Computed values

Compound	Symmetry	Case	Theory	Sn surface-atom displacement along the outward normal, referenced to the slab center [Å]
Li2Sn5	P4/mbm, No. 127	(110) surface plane, 2 Sn termination above Li	r²SCAN	0.01